First-principles data

crystal, case, functional, remark, ¹¹⁵In NQCC (C_Q) [MHz], quadrupolar asymmetry parameter ηQ
glassy InGaZnO4, "In atom (bonded to 4 O and 1 H; to 4 O without the defect; 2.16 Å from the defect) at an O vacancy holding one H (charge -1; as H on metal; the missing O was bonded to 2 In and 1 Ga; nearest metals In at 1.9 Å, In at 2.5 Å, Ga at 3.1 Å, Ga at 3.7 Å and Ga at 3.8 Å)", r2SCAN, "such values missed their lab check, which had only other elements; a learned potential made the glass; it may ionize in a larger cell; metals trap two of the electrons, and in HSE06 such forms are almost never as stable as charge +1", 306, 0.67